Simulation summary

| compound | symmetry | system | method | result | lab value |
|---|---|---|---|---|---|
| TaSi₂C₃ | P3m1, no. 156 | (0001)-plane biaxial strain: -2.4%, cell clamped out of plane | r2SCAN | density of states within about 0.4 eV of the Fermi energy 0.198 states/eV per atom; strain-induced change in total energy 23.38 meV per atom; average in-plane stress (tensile positive) -13.99 GPa | - |
| Al₄TeSeS₂ | P3m1, no. 156 | (0001) plane strained biaxially by +0.5% | PBE+D3(BJ) | lattice parameter along the a axis 3.743 Å; c-axis lattice parameter 16.10 Å; density 3.219 g/cm³; ⟨dNN⟩ 2.443 Å; shortest Al nearest-neighbour distance 2.368 Å; longest Al bond length in the first coordination shell 2.598 Å | - |
| SiGe | R3̄m, no. 166 | (112̄0) plane strained biaxially by -0.5% | MACE-MPA-0 (machine-learned potential) | atomic volume 21.6 Å3/atom | - |
| 2H-SiC | P63mc | +0.8% biaxial strain in the (10-10) plane | PBEsol | conduction-band effective mass 0.36 m_0 | unstrained SiC (phase not stated): electron mass = 0.6 m_e (mean value) |